{"formula": "Li2Pd2H3", "sg": "Cmmm", "xc": "linear response in PBEsol", "λ": 0.45}
{"formula": "dysprosium disulfide (10-2)", "sg": "No. 14", "xc": "r2SCAN+rVV10", "surface energy per unit area [J/m2]": 0.89}
{"formula": "B20 manganese silicide (210)", "xc": "r2SCAN meta-GGA", "surface energy per unit area [J/m2]": 1.85}
{"formula": "ramsdellite TiO2", "sg": "Pnma", "xc": "r2SCAN meta-GGA", "ΔH_f [eV atom⁻¹]": -3.27, "expt.": "TiO2 (phase not stated): formation enthalpy = -944.7 kJ/mol (298 K)"}
{"formula": "SrOs₃RhB₄ (101)", "sg": "No. 3", "xc": "r2SCAN meta-GGA", "surface energy per unit area [J/m2]": 1.95}
{"formula": "ScTi₃N₄", "sg": "No. 221", "case": "spin-orbit: if heavy", "xc": "r2SCAN meta-GGA", "r2SCAN electron-phonon resistivity at 300 K in the lowest-resistivity direction, including any SOC correction [μΩ·cm]": 18.79, "r2SCAN electrical resistivity anisotropy ratio (max/min, including any SOC correction)": 1.00, "Ziman resistivity ρ_e-ph at T = 77 K [μΩ·cm]": 1.53, "d ln ρ_e-ph/dT at T = 300 K (r2SCAN, SOC-corrected where applicable) [% per K]": 0.433, "r2SCAN Drude scattering time τ of electrons at 300 K, including any SOC correction [fs]": 5.6, "ω_p (r2SCAN + SOC correction, if any) [eV]": 6.79}
{"formula": "Fe₃NiP₁₀S₂", "sg": "No. 2", "xc": "DFT (PBEsol)", "net magnetization [μB/atom]": 0.00}
{"formula": "LiTiOF₃", "sg": "No. 7", "xc": "r2SCANh", "net magnetization [μB/atom]": 0.00}
{"formula": "Aurivillius-phase SBT (100)", "sg": "No. 36", "xc": "r2SCAN meta-GGA", "surface energy per unit area [J/m2]": 0.83}
{"formula": "ordered BaZr₀.₇₅Ti₀.₂₅O₃", "sg": "No. 107", "xc": "r2SCANh, of the electrons alone, at long wavelengths", "Δn": 0.010, "index of refraction (n)": 2.125}
{"formula": "Nb6IrSi", "sg": "F4132", "xc": "r2SCAN meta-GGA", "net magnetization [μB/atom]": 0.00}
{"formula": "chalcopyrite zinc silicon diphosphide", "sg": "No. 122", "xc": "r2SCAN+rVV10", "volume [Å³ per atom]": 18.8}
{"formula": "Sc3ZrTc8", "sg": "P3m1", "xc": "r2SCAN meta-GGA", "ΔH_f [eV atom⁻¹]": -0.34}
{"formula": "Li₂ZnAl₂(CN₂)₅", "sg": "No. 21", "xc": "B3LYP", "volume [Å³ per atom]": 13.2}
{"formula": "CaY3O2N2", "sg": "P3m1", "case": "(0001) surface", "xc": "r2SCAN meta-GGA", "surface energy per unit area [J/m2]": 0.54}
{"formula": "NaSbSe₂", "sg": "No. 166", "xc": "HSE06 hybrid DFT", "assured valence-band Fermi surface complexity factor N_v*K* from HSE06": 8.6, "assured valence-band density of states effective mass at the HSE06 level [m_0]": 3.29, "HSE06 conduction-band complexity factor": 1.4, "HSE06 electron effective mass along the lightest direction [m_0]": 0.15, "effective mass m* of electrons along the axis of largest mass from the HSE06 hybrid functional [m_0]": 1.04, "minimum vertical separation between the two lowest conduction bands near the CBM (HSE06) [eV]": 1.14}